Calculated properties

[dielectric-dependent range-separated hybrid r²SCAN] a vacancy of Mo beside an adatom of H in free-standing monolayer 2H-MoTe2 (remark: the defect holds the carrier little better than the perfect sheet does; the same atoms are lower as another defect; such values missed their lab check): transition level above valence band (-1/-2) = 1.83 eV, transition level below conduction band (-1/-2) = 0.07 eV, transition level relative to the vacuum level (-1/-2) = -3.57 eV
[DD-RSH-CAM] α-gallium(III) oxide, Mg-for-Ga substitution (remark: a charge may not be stable; the host's gap may be too wide; this method missed its lab check): transition level above valence band (0/-1) = 1.76 eV, transition level below conduction band (0/-1) = 4.15 eV [measured: Ga2O3 (β, C2/m): defect level above the valence band = 1.1 eV (single crystal, for Mg, acceptor (0/-), level assumed equal to activation energy, resistivity activation energy), defect level above the valence band = 1.05 eV (for Mg, acceptor, peak specific to Mg doping, approximate, PICTS)]
[DD-RSH-CAM] 4H-silicon carbide (space group P6₃mc), Hf-for-C substitution, Wyckoff 2b site, 4-fold coordinated by Si, mean neighbour distance 1.88 Å (remark: spin-orbit coupling matters here, and is left out; less sure for a partly filled d or f shell): transition level above valence band (+3/+2) = 0.33 eV, transition level below conduction band (+3/+2) = 3.01 eV, transition level above valence band (+2/+1) = 2.03 eV, transition level below conduction band (+2/+1) = 1.31 eV, transition level above valence band (+1/0) = 2.41 eV, transition level below conduction band (+1/0) = 0.93 eV
[HSE06] α-aluminium fluoride (space group R3̄c), B-for-Al substitution (remark: the host's gap may be too narrow): transition level above valence band (+2/+1) = 1.03 eV, transition level below conduction band (+2/+1) = 9.50 eV, transition level above valence band (+1/0) = 1.77 eV, transition level below conduction band (+1/0) = 8.77 eV, transition level above valence band (0/-1) = 9.61 eV, transition level below conduction band (0/-1) = 0.92 eV
[DD-r²SCAN] beta-silicon nitride (space group P6₃/m), Si self-interstitial, overall spin moment 1 μB when the defect charge is -1, 0 μB when it is -2: transition level above valence band (-1/-2) = 5.30 eV, transition level below conduction band (-1/-2) = 1.66 eV
[HSE06] α-quartz silicon dioxide, Bi-for-Si substitution, most stable geometry for each charge state (remark: a doubtful state; not checked against measurements): transition level above valence band (0/-1) = 3.23 eV, pressure coefficient of the transition level's height above the valence band (0/-1) = 77 meV/GPa, pressure coefficient of the transition level's depth below the conduction band (0/-1) = 28 meV/GPa
[DD-RSH-CAM] t-zirconium dioxide, Se-for-O substitution: transition level above valence band (+2/0) = 3.33 eV, transition level below conduction band (+2/0) = 3.33 eV
[DD-r²SCAN] 3C-gallium(III) phosphide, Au-for-Ga substitution, overall spin moment 1 μB when the defect charge is -1, 0 μB when it is -2: transition level above valence band (-1/-2) = 1.07 eV, transition level below conduction band (-1/-2) = 1.28 eV